When S incorporated on the As sublattice (S(As)) (site 4 of 7) in Al3As7Ga4 (Imm2) (1/14 substitution) is calculated with SOGGA (remark: doubtful: it includes the strain energy of another functional's geometry), the substitution energy is 0.35 eV.
We ran r²SCAN on S incorporated on the Se sublattice (S(Se)) (3-fold site) in AgISe3 (Pmna) (1/24 substitution) and found that its substitution energy is 0.09 eV.
When Ga incorporated on the Al sublattice (Ga(Al)) in Ag5Al2 (P-1) (1/8 substitution) is calculated with SevenNet-l3i5 (machine-learned potential), the substitution energy is 0.18 eV.
When Ga substituting for W in W2B (I4/mcm) (1 in 16) is calculated with HSE06, the substitution energy is 1.39 eV.
When Cl substituting for O (next to 2 Ir and 1 Ru) in RuIrO4 (Cmmm) (1 in 16) is calculated with r²SCAN+D3(BJ)-ATM, the substitution energy is 2.78 eV.
When Ga substituting for Si (site 4 of 4) in CoPd3Si4 (Pm) (1 in 16) is calculated with PET-OMat-S (machine-learned potential), the substitution energy is 0.05 eV.
We ran PET-MAD-S 1.6 (machine-learned potential) on Au incorporated on the Pt sublattice (Au(Pt)) (site 2 of 2) in Al8CuPt3 (C2/m) (1/9 substitution) and found that its substitution energy is 1.44 eV.
We ran HSE06 on As incorporated on the Al sublattice (As(Al)) in 2H-AgAlO2 (1/8 substitution) and found that its substitution energy is 7.38 eV.